Simulation summary

Task: estimate the BEEF-vdW result for GaSeCl (P21/m).
Answer: min. optical phonon freq. at Γ (imag. as negative) 48.34 cm⁻¹

Task: estimate the GFN1-xTB (tight binding) result for ZrSe2 (zirconium(IV) selenide) (R-3m, rhombohedral) (remark: doubtful: it relaxed to a cell whose proportions differ from the given one's by over 8%).
Answer: min. optical phonon freq. at Γ (imag. as negative) 19.75 cm⁻¹